Calculated properties

formula & case & theory & Bader effective charge of iridium in the ground state [e] & QTAIM charge of Ir in the presence of the core hole, including the hole's charge [e] \\
\hline
bare Ir(111) & surface Ir atom (bonded to 9 Ir, and to N of the adsorbate; 0.2 Å above the adsorbate-free surface's top heavy atom; one of 3 alike) beside intact adsorbed HfCp(NMe2)3, coverage 0.98 per nm² & r2SCAN on r2SCAN+rVV10 geometries & -0.01 & -0.15 \\